Computed values

A surface Al atom (bonded to 3 N; 2.0 Å below the adsorbate-free surface's top heavy atom) beside intact adsorbed SiH2Cl2 on (0001) surface of AlN with three fluorine atoms for every four outermost aluminum atoms (coverage 1.00 × 10¹⁴ cm⁻²) was studied in HSE06 ΔSCF on r2SCAN+rVV10 geometries (remark: its lab check passed, but had no case like this; the slab has an unscreened polarization field; the slab's own field lowers the top's lines by roughly 0.55 eV against the substrate's; its calibration, in a metal, may not carry over; at best metastable, as a reacted form is lower; a bond of the surface opens), where its binding energy Eb of the aluminum 2p3/2 level with respect to the vacuum level of the surface without adsorbates (calibrated to one measured line) equals 80.81 eV.
Within PBEsol ΔSCF on r2SCAN+rVV10 geometries, a surface Al atom (bonded to 3 O, and to C and Co of the adsorbate; 0.5 Å above the adsorbate-free surface's top heavy atom) beside intact adsorbed dicobalt hexacarbonyl tert-butylacetylene on clean α-Al2O3(0001) surface (coverage 0.73 × 10¹⁴ cm⁻²) (remark: its lab check passed, but had no case like this; its calibration, in a metal, may not carry over; a bond of the surface opens) is found to have a binding energy Eb of the aluminum 2p3/2 level with respect to the vacuum level of the surface without adsorbates (calibrated to one measured line) of 79.08 eV.
A surface Al atom (bonded to 8 Al, and to O of the adsorbate; 0.3 Å above the adsorbate-free surface's top heavy atom; one of 2 alike) beside the adsorbed product of the step Cu(acac)2 → Cu(acac)* + acac* on Al(111) (clean surface) (coverage 0.91 × 10¹⁴ cm⁻²) was studied in r2SCAN ΔSCF on r2SCAN+rVV10 geometries (remark: its lab check passed, but had no case like this; the product may have lower forms), where its Al 2p3/2 binding energy (referenced to the Fermi level, calibrated to one measured line) equals 73.15 eV, its ΔEB(Al 2p3/2) relative to the substrate line equals 0.50 eV, its initial-state contribution to the Al 2p3/2 core-level shift relative to the substrate peak equals 0.37 eV and its Al 2p3/2 final-state shift vs. the substrate line equals 0.13 eV.